When V5Pt (space group C2/m) is calculated with HSE06 hybrid DFT, the lowest ω_opt(Γ) (< 0 if imaginary) is 140.5 cm⁻¹.
When AgRh4Ti5 (space group P4/mmm) is calculated with DFT (PBEsol), the lowest ω_opt(Γ) (< 0 if imaginary) is 46.32 cm⁻¹.
When RbF2 (space group I4/mmm) is calculated with HSE06 hybrid DFT, the lowest ω_opt(Γ) (< 0 if imaginary) is -33.75 cm⁻¹.
When Ti4IrAu (space group P4/mmm) is calculated with HSE06 hybrid DFT, the lowest ω_opt(Γ) (< 0 if imaginary) is 74.17 cm⁻¹.
We ran HSE06 hybrid DFT on CdZnSn2O6 (space group R3) and found that its lowest ω_opt(Γ) (< 0 if imaginary) is 109.2 cm⁻¹.
We ran PET-OMat-S (machine-learned potential) on Cu2HgSiSTe2Se (space group Cm) (+3.6% shear strain between [001] and [010]) and found that its lowest ω_opt(Γ) (< 0 if imaginary) is 20.34 cm⁻¹.
When Au3Ag2 (space group C2/m) (+1.2% isotropic strain within the (001) plane) is calculated with SevenNet-l3i5 (machine-learned potential), the lowest ω_opt(Γ) (< 0 if imaginary) is 57.58 cm⁻¹.
We ran r2SCAN+D4 on Cs3TeO3F3 (space group R3) and found that its lowest ω_opt(Γ) (< 0 if imaginary) is 32.37 cm⁻¹, its direction-averaged optical dielectric constant is 2.604, its static refractive index n(0) averaged over directions is 1.614 and its ne − no is -0.013.
We ran SevenNet-l3i5 (machine-learned potential) on MgPt2In (space group I4/mmm) (-3% biaxial strain in the (001) plane) and found that its lowest ω_opt(Γ) (< 0 if imaginary) is 90.71 cm⁻¹.
When anti-NiAs-type niobium nitride (uniaxially strained by -1.5% along [1-100]) is calculated with CHGNet 0.3.0 (machine-learned potential), the lowest ω_opt(Γ) (< 0 if imaginary) is 83.61 cm⁻¹.
We ran PET-OMat-S (machine-learned potential) on ScV3B8 (space group P6/mmm) and found that its lowest ω_opt(Γ) (< 0 if imaginary) is 163.2 cm⁻¹.
When Al6As5Sb (space group C222) (at 1 GPa) is calculated with r2SCAN meta-GGA, the lowest ω_opt(Γ) (< 0 if imaginary) is 84.56 cm⁻¹, the lattice thermal conductivity (κxx + κyy + κzz)/3 at 300 K is 52.09 W m-1 K-1 and the average lattice thermal conductivity of the isotopically pure crystal at 300 K is 52.71 W m-1 K-1.
We ran HSE06 hybrid DFT on InGa2P2Sb (space group Imm2) (uniaxially strained by -0.75% along [010]) and found that its lowest ω_opt(Γ) (< 0 if imaginary) is 53.45 cm⁻¹.
When V2MoCr (space group Fm-3m) (uniaxially strained by -0.75% along [110]) is calculated with HISS, the lowest ω_opt(Γ) (< 0 if imaginary) is 222.4 cm⁻¹.
When KCuCl2 (space group R-3m) is calculated with r2SCAN meta-GGA, the lowest ω_opt(Γ) (< 0 if imaginary) is 88.24 cm⁻¹, the direction-averaged optical dielectric constant is 2.246, the static refractive index n(0) averaged over directions is 1.499 and the ne − no is 0.125.
When CuAuCdGeS3Te (space group P1) is calculated with HSE06 hybrid DFT, the lowest ω_opt(Γ) (< 0 if imaginary) is 24.18 cm⁻¹.